At the r2SCAN+rVV10 level, the InSiSe3(0001) surface (space group P-31m) (outermost layer 3 Se, subsurface Si, from the bulk band edges) shows a CBM depth below vacuum of 4.8 eV.
At the r2SCAN level, the (001) surface of KY(SeO3)2 (space group Pnma) (ending in 2 O over Se and Y, from the bulk band edges) shows a CBM depth below vacuum of 1.6 eV.
According to r2SCAN, the Sr2Cu(AsO4)2(310) surface (space group C2/m) (outermost layer 3 O, subsurface O, from the bulk band edges) has a CBM depth below vacuum of 5.1 eV.
According to HSE06, the Na3NbS4(010) surface (space group Fdd2) (outermost layer S, subsurface S, S and Na, from the bulk band edges) has a CBM depth below vacuum of 3.6 eV.
According to HSE06, the LiEu4(CN2)3I3(11-21) surface (space group P63/mmc) (outermost layer N, subsurface I, Eu, N, LiC2 (out of LiC3), N, Eu, I, N and Eu2I, from the bulk band edges) has a CBM depth below vacuum of 1.3 eV.
According to r2SCAN+U, the (112) surface of CaFe2(P2O7)2 (space group P-1) (ending in O over O and O, from the bulk band edges) has a CBM depth below vacuum of 6.4 eV.
At the HSE06 level, the V2Fe3Ge2(01-15) surface (space group R3m) (outermost layer V, subsurface Fe and Ge, from the bulk band edges) shows a CBM depth below vacuum of 3.2 eV.
At the HSE06 level, the ZnTiN2(102) surface (space group I-42d) (outermost layer ZnTiN2, subsurface ZnTiN2, from the bulk band edges) shows a CBM depth below vacuum of 2.5 eV.
According to HSE06, the Na4CoO4(110) surface (space group P-1) (outermost layer Na, subsurface O, from the bulk band edges) has a CBM depth below vacuum of 1.8 eV.
According to HSE06, the (010) surface plane of α-VO(TeO3) (space group P21/c) (outermost layer O, subsurface V, Te and O, from the bulk band edges) has a CBM depth below vacuum of 4.8 eV.
According to r2SCAN, the (11-20) surface plane of Bi3(TeO6)(BO3) (space group P63) (outermost layer Bi, subsurface Bi and 2 O, from the bulk band edges) has a CBM depth below vacuum of 3.0 eV.
At the HSE06 level, the alpha-CaZn2(PO4)2(100) surface (outermost layer 3 O, subsurface ZnO, from the bulk band edges) shows a CBM depth below vacuum of 3.0 eV.